First-principles data

Compound; Symmetry; System; Theory; Result
Pd2 Sr1 Zr1; P4/mmm; under biaxial strain of -1.5% in the (001) plane, other dimensions fixed; rMS-RPBEl; "density of states N(E) averaged over approximately EF ± 0.2 eV 0.641 states/eV per atom; strain energy per atom 5.938 meV/atom; average in-plane stress (tensile positive) -2.754 GPa"
LaPt2Ag3; P6/mmm; -; HSE06; density of states N(E) averaged over approximately EF ± 0.2 eV 0.275 states/eV per atom
Ni2 Ti3 W1; P4/mmm; lattice fixed to that of Ti3WIr2; r2SCAN; "density of states N(E) averaged over approximately EF ± 0.2 eV 1.136 states/eV per atom; direction-averaged Drude plasma frequency 4.257 eV; intraband plasma frequency ωp (E ∥ ab) 4.555 eV; ħω_p,c 3.586 eV; direction-averaged ρλ 8.650 10⁻¹⁶ Ω m²; ρλ figure of merit for basal-plane transport 7.477 10⁻¹⁶ Ω m²"
MgYRhCu; F-43m; -; PBEsol; "density of states N(E) averaged over approximately EF ± 0.2 eV 0.605 states/eV per atom; ⟨vF⟩ 5.514 10⁵ m/s; G_VRH 27.38 GPa; aggregate Young's modulus Y (VRH) 75.05 GPa; elastic stiffness constant C11 123.7 GPa; elastic stiffness constant C12 82.87 GPa"